1. monoclinic hafnium oxide, interstitial Ag diffusion, path: the lowest for long-range travel within one plane, charge +2: GGA-PBEsol (remark: a rival form or path lies close; the supercell may bias an open shell's anisotropy; not checked against measurements) rate of change of the diffusion barrier with equibiaxial tensile strain in the (001) plane -186 meV/%, strain derivative of the migration barrier for uniaxial stress along [100] (tensile strain positive) -13 meV/%
2. gallium nitride (GaN), interstitial Mn diffusion, path: the lowest for long-range travel within one plane, charge +2: r²SCAN (remark: a rival form or path lies close; the supercell may bias an open shell's anisotropy; not checked against measurements) rate of change of the diffusion barrier with equibiaxial tensile strain in the (001) plane 68 meV/%, min. dE_m/dε over orientations (uniaxial stress ∥ [100], tensile ε > 0) 20 meV/%, highest change in migration barrier per unit tensile strain over all orientations, uniaxial stress along [100] 30 meV/%
3. hexagonal lanthanum oxide, interstitial Ru diffusion, path: the lowest for long-range travel within one plane, charge +1: r²SCAN (remark: the supercell may bias an open shell's anisotropy; not checked against measurements) rate of change of the diffusion barrier with equibiaxial tensile strain in the (001) plane -49 meV/%, min. dE_m/dε over orientations (uniaxial stress ∥ [100], tensile ε > 0) -70 meV/%, highest change in migration barrier per unit tensile strain over all orientations, uniaxial stress along [100] 30 meV/%
4. calcium fluoride (CaF₂) (Fm3̄m), Cu–vacancy pair moving on the Ca sublattice, path: the lowest for long-range travel, charge -2: GGA-PBEsol (remark: a rival form or path lies close; the supercell may bias an open shell's anisotropy; not checked against measurements) dE_m/dε for in-plane biaxial strain, (001) plane (ε > 0 in tension, min. over orientations) -157 meV/%, biaxial strain sensitivity of the activation energy for migration, (001) plane, tension positive, signed maximum over orientations -14 meV/%, min. dE_m/dε over orientations (uniaxial stress ∥ [110], tensile ε > 0) -98 meV/%, highest change in migration barrier per unit tensile strain over all orientations, uniaxial stress along [110] 52 meV/%
5. monoclinic zirconia (P2₁/c), interstitial Cr diffusion, path: the lowest for long-range travel along one line, charge +3: HSE (remark: a rival form or path lies close; the supercell may bias an open shell's anisotropy; not checked against measurements) rate of change of the diffusion barrier with equibiaxial tensile strain in the (001) plane -68 meV/%, strain derivative of the migration barrier for uniaxial stress along [100] (tensile strain positive) 49 meV/%
6. ordered Hf₀.₅Zr₀.₅O₂ (Pc), interstitial Fe diffusion, an ordered alloy, path: the lowest for long-range travel along one line, charge +3: r²SCAN (remark: a change of spin could lower the barrier; a rival form or path lies close; the supercell may bias an open shell's anisotropy; not checked against measurements) rate of change of the diffusion barrier with equibiaxial tensile strain in the (001) plane 63 meV/%, strain derivative of the migration barrier for uniaxial stress along [100] (tensile strain positive) 46 meV/%
7. 4H-silicon carbide, interstitial Cr diffusion, path: the lowest for long-range travel within one plane, charge 0: GGA-PBEsol (remark: a change of spin could lower the barrier; the supercell may bias an open shell's anisotropy; not checked against measurements) rate of change of the diffusion barrier with equibiaxial tensile strain in the (001) plane 44 meV/%, min. dE_m/dε over orientations (uniaxial stress ∥ [100], tensile ε > 0) -16 meV/%, highest change in migration barrier per unit tensile strain over all orientations, uniaxial stress along [100] 53 meV/%
8. aluminum nitride (AlN), interstitial Co diffusion, path: the lowest for long-range travel within one plane, charge +1: GGA-PBEsol (remark: the supercell may bias an open shell's anisotropy; not checked against measurements) rate of change of the diffusion barrier with equibiaxial tensile strain in the (001) plane -10 meV/%, min. dE_m/dε over orientations (uniaxial stress ∥ [100], tensile ε > 0) -16 meV/%, highest change in migration barrier per unit tensile strain over all orientations, uniaxial stress along [100] 21 meV/%